r2SCAN with semicore states predicts that an O atom (bonded to 3 In and 1 Ga at 1.87 to 2.34 Å) in amorphous oxide with a metal composition of In:Ga:Zn = 10:1:1 (defect-free quenched configuration #7) (remark: such values missed their lab check; a learned potential made the glass) has a ¹⁷O quadrupolar coupling constant C_Q of -2.70 MHz.

rev-vdW-DF2 predicts that the band of the Si-O stretch of OH bonded to Ru and Si (one mode per cell) at the reacting site after the step O-H* + Ru(EtCp)(dmpd) → O-Ru(EtCp)* + Hdmpd (dmpd = 2,4-dimethylpentadienyl) on α-cristobalite SiO2(101) with a single-silanol density of 4.9 nm⁻² (A_cell = 1.6 nm²) (remark: not checked against measurements; the product may have lower forms) has an out-of-plane IR intensity per cell of 39 km/mol.

r2SCAN molecular dynamics predicts that the recoil ejection of Cu from the surface of initially adsorbate-free Cu(110) slab with Cl added at an areal density of 8.4 nm⁻² (0 K, 0.72 nm² cell, one trajectory: Cu kicked outward along the normal with 6.24 eV, 7 Cu-Cu and 2 Cu-Cl bonds to the surface, 1.82 Å below the topmost atom) has a ΔE_pot at 105.14 fs of 3.03 eV, a ΔE_pot at 131.29 fs of 4.15 eV and a ΔE_pot at 162.55 fs of 4.67 eV.

GGA-PBEsol predicts that the non-polar Pbcn phase of HfO2 with 3.12% of the cations replaced by Sc and 3.12% by P (stress-free, Hf30ScPO64 SQS supercell, one configuration) (remark: not checked against measurements) has a ΔE relative to the polar Pca2_1 phase of 55.8 meV per formula unit.

PBEsol on HSE06 geometries gives In on Al's site (charge 0; 0.9 Å into the amorphous Al2O3 from the interface; nearest its centre are In at 0.0 Å, O at 2.0 Å and O at 2.0 Å) in a stack of amorphous Al2O3 on amorphous InGaZn4O7 (remark: atoms' shifts narrowly missed their lab check; one small model of the interface) a defect-induced initial-state Al 2p binding-energy shift for one atom 3.2 Å from the defect center (2nd highest value among 3 site types at that distance) of -0.11 eV, a defect-induced Al 2p core-level binding energy shift (initial-state approximation, single atom at 3.2 Å from the defect centre, highest-valued of 3 groups there) of -0.03 eV, a defect-induced initial-state ΔEB(Zn 2p) for one atom at a distance of 3.2 Å from the defect center of -0.19 eV, an average initial-state O 1s BE shift due to the defect for the 2 atoms in the lower-valued of 2 groups 3.3 Å from its center of -0.06 eV, an initial-state ΔBE(O 1s) due to the defect (single atom, higher ΔBE of 2 site types 3.3 Å from defect center) of 0.02 eV and an average initial-state Al 2p BE shift due to the defect for 2 atoms 3.4 Å from its center of -0.21 eV.

rev-vdW-DF2 predicts that the band of the umbrella of CH3 bonded to N (2 modes per cell) at the reacting site after the step Si-H* + Mo(NtBu)2(NMe2)2 → Si-Mo(NtBu)2(NMe2)* + HNMe2 on Si(100)-(2×1), with one H on each dimer atom (1.2 nm² cell) (remark: not checked against measurements; the product may have lower forms) has an out-of-plane IR intensity per cell of 0.8 km/mol.

r2SCAN+rVV10//rev-vdW-DF2 predicts that the reaction Ni(tmeda)Cl2* + Al(CH3)2* → Ni(tmeda)Cl* + Al(CH3)2Cl* on Ni(111) (tmeda: tetramethylethylenediamine) (remark: the same calculation in rev-vdW-DF2 missed its lab check; the path may rise further; only an estimate, as no saddle converged; the top lies below the separated reactants or products) has an Ea relative to separately adsorbed reactants of -0.13 eV.

HSE predicts that interstitial O near the interface of SiO2 on Si0.5Ge0.5(001) strained to Si (0.9 Å into the Si0.5Ge0.5 from interface 2, bonded to 1 Ge + 1 Si at charge 0, bonded to 2 Si at charge -2) (remark: one site in one model; one charge is only metastable; its rebonding leaves an atom further out short of a bond; its depth differs with its charge; this method missed its lab check) has a 0/-2 CTL referenced to the VBM of amorphous SiO2 of 5.90 eV, a (0/-2) charge transition level below the CBM of amorphous SiO2 of 1.57 eV, a thermodynamic charge-state transition energy (-1/-2) from the valence band top of Si0.5Ge0.5 of 0.84 eV, a conduction band minimum of Si0.5Ge0.5 minus the (-1/-2) charge transition level of -0.10 eV, a -1/-2 CTL referenced to the VBM of amorphous SiO2 of 5.51 eV and a (-1/-2) charge transition level below the CBM of amorphous SiO2 of 1.96 eV.

harmonic transition-state theory on RPBE//rev-vdW-DF2 predicts that the elementary step cyclo[CH(SiI)CHCHCHCH]* → cyclo[CH(Si)CHCHCHCH]* + I* on ZrSi2(021) with Si termination (lattice setting c < a < b) has a log10 of the forward rate coefficient in s⁻¹ at 200 °C of 13.0, a log10 of the forward rate coefficient in s⁻¹ at 300 °C of 13.1, a log10 of the forward rate coefficient in s⁻¹ at 400 °C of 13.1 and a log10 of the reverse reaction rate per site in s⁻¹ at unit coverages and 300 °C of 2.1.

GGA-PBEsol predicts that a CuInP2S6-type monolayer of CuBiP2Se6 (relaxed from polar initial geometry, dipole pointing upward) (remark: not checked against measurements; another form is lower than the polar one) has a lattice const. of 6.497 Å, a separation of the two outermost atomic planes of 3.53 Å, an OOP 2D polarization (positive when pointing up) of 2.87 pC/m and an electrostatic potential difference (top vacuum minus bottom vacuum) of 0.325 V.

r²SCAN predicts that a Ga atom (bonded to 4 O; 3.75 Å from the defect) at an O vacancy holding one H (charge +1; as H on metal; the missing O was bonded to 1 In, 2 Ga and 1 Zn; nearest metals Ga at 1.8 Å, In at 2.3 Å, Ga at 2.8 Å, Zn at 2.9 Å and Zn at 3.2 Å) in amorphous oxide with a metal composition of In:Ga:Zn = 1:4:1 (remark: not checked against measurements; a learned potential made the glass; without the cell's charged background, about 0.2 eV higher per unit of positive charge; with the core hole its sign may differ) has a Ga 1s binding energy shift in the initial-state approximation, relative to the Ga mean in the pristine film of 0.05 eV and a defect-induced initial-state shift in the Ga 1s binding energy of the same atom of 0.23 eV.

DD-RSH-CAM predicts that Mg-site Sn (Sn_Mg) in normal spinel magnesium aluminate (remark: the host's gap may be too wide) has a charge-state transition level (2+/+) referenced to the VBM of 5.67 eV, a charge-state transition level (2+/+) under the CBM of 3.57 eV, a charge-state transition level (+/0) referenced to the VBM of 6.03 eV and a charge-state transition level (+/0) under the CBM of 3.21 eV.

r2SCAN+rVV10 on r2SCAN geometries predicts that the recoil ejection of F from the surface of reconstructed OH-terminated amorphous InGaZnO4 after addition of HF at 5.2 per nm² (F knocked outward at 0° to the surface normal, starting 0.69 Å below the highest atom, 1 F-Zn bond to the substrate, 1.16 nm² supercell at 0 K) (remark: not checked against measurements; a learned potential made the glass) has an energy required to fully detach neutral F without re-optimisation of any atomic positions of 6.10 eV.

DLPNO-CCSD(T)/CBS//B3LYP-D4 plus ωB97M-V/SMD solvation with no outer waters gives the complexation reaction [WO2(OH)2(H2O)2] + C2H4O2 ⇌ [WO2(C2H3O2)(OH)(H2O)2] + H2O in aqueous medium (ligand, in any protonation state: acetate) (remark: not checked against measurements, and ωB97M-V/SMD's mean absolute error on binding constants is 9.3 log units) a log10(Keq) at T = 25 °C of -0.7.

B3LYP-D4/C-PCM predicts that the third transition state in the aqueous cleavage of the Si-O bond of Si(OH)F2-OH by HF (3 further explicit waters, etchant at 1 mol/L, associative path; at this point: Si-O breaks) (remark: the vibrations don't confirm a saddle) has an absolute value of the imaginary frequency of 27 1/cm.

transition-state theory on rev-vdW-DF2//r2SCAN+rVV10 gives the ligand transfer F* + Hacac → acac* + HF, which hands acac to a top Hf atom (originally bonded to 6 F) on (-111) HfF4 (A = 1.78 nm² per surface cell) (remark: r2SCAN+rVV10 missed its lab check on barriers) a log10 of the rate constant (s⁻¹) from the adsorbed state at 150 °C of 2.8, a log10 of the rate constant (s⁻¹) from the adsorbed state at 250 °C of 4.6 and a log10 of the rate constant (s⁻¹) from the adsorbed state at 350 °C of 5.8.

GGA-PBEsol predicts that Nb diffusion along the coincidence interface of Ir(111) with Ti-terminated TiN(111) (matched at 16:13 surface cells, rotated by 13.9°, TiN strained by 0.8% and 0.8%) (remark: the same calculation in r2SCAN missed its lab check; an idealized interface; metastable, as the host can rebuild around the defect) has an energy of the Nb–vacancy complex on Ir sites above the most stable Nb configuration there of 1.23 eV.

r²SCAN predicts that vacancy-assisted Cr migration in hexagonal molybdenum phosphide in P-6m2, no. 187 (at a Mo lattice site with a paired Mo vacancy, rich limits bounded by the pure elements or by spontaneously forming vacancies, no competing compounds included) (remark: this method missed its lab check; diffusion in real samples may be far faster) has a Mo-rich activation energy for diffusion via equilibrium vacancies of 6.18 eV and a P-rich activation energy for diffusion via equilibrium vacancies of 4.77 eV.

HSE predicts that an O vacancy with added F near the interface of SiO2 on the polar faces of 4H-SiC (model 3) (0.8 Å into a-SiO2 from interface 1 (a-SiO2 on Si-face (0001) 4H-SiC)) (remark: one site in one model; the passivant doesn't stay bonded at the defect; not checked against measurements) has a ΔE_pass (molecular F2 reference, EF at 4H-SiC midgap, negative if exothermic) of -3.51 eV and a reaction energy for defect + HF → passivated defect + 1/2 H2 (negative if exothermic), Fermi level at midgap of 4H-SiC of -0.60 eV.

LAK on r2SCAN geometries gives an O atom (bonded to 4 In at 2.12 to 2.36 Å) in a-In2O3 (defect-free quenched configuration #6) (remark: such values missed their lab check; a learned potential made the glass) a ¹⁷O quadrupolar coupling constant C_Q of 1.57 MHz.

GGA-PBEsol predicts that the band of the symmetric C-H stretch of CH3 bonded to Si (2 modes per cell) at the reacting site after the step SiMe2(NMe2)2 → SiMe2(NMe2)* + NMe2* on bare α-Al2O3(0001) slab (A_cell = 1.4 nm²) (remark: not checked against measurements; other bonds also changed, which the equation doesn't show; the product may have lower forms) has an out-of-plane IR intensity per cell of 12 km/mol.

HSE06 ΔSCF on r2SCAN+rVV10 geometries gives a C atom (in C11H19O2; bonded to 3 H and C; one of 6 alike) of reacted 2,2,6,6-tetramethyl-3,5-heptanedione (enol) (split into C11H19O2 (on Zr) and H (on O)) on surface-hydroxylated m-ZrO2(-111) (4.5 OH_br/nm²) (θ = 0.56 nm⁻²) (remark: its lab check passed, but had no case like this; other products may be lower) a C 1s binding energy (referenced to the vacuum level of the adsorbate-free surface, calibrated to one measured line) of 289.58 eV.

transition-state theory on RPBE//r2SCAN+rVV10 predicts that the etch step (*Ge)GeH3 + HCl(g) → *GeH + GeH3Cl(g) (HCl breaking the last Ge-Ge back bond) on Ge(111), with one H on each top Ge atom (1.25 nm² cell) (remark: r2SCAN+rVV10 missed its lab check on barriers) has a log₁₀[r(1 Torr, 25 °C)/s⁻¹] for reaction from the gas phase (r per free site) of -28.1, a log₁₀[r(1 Torr, 250 °C)/s⁻¹] for reaction from the gas phase (r per free site) of -15.1 and a log₁₀[r(1 Torr, 600 °C)/s⁻¹] for reaction from the gas phase (r per free site) of -8.0.

r²SCAN gives the 13 O atoms (those within 4 Å of the defect) at an O vacancy (charge 0; the missing O was bonded to 3 Ga; nearest metals Ga at 1.5 Å, Ga at 2.0 Å, Ga at 2.1 Å, In at 3.5 Å and Ga at 3.7 Å) in amorphous ternary oxide containing indium and gallium in a mole ratio of 1 to 5 (remark: not checked against measurements; a learned potential made the glass) an average O 1s XPS binding-energy shift (initial-state approximation, referenced to the same atoms without the defect) of 0.02 eV.